Computed values

With PBEsol, we obtain for YAl (Cmcm) a bulk modulus of 63 GPa.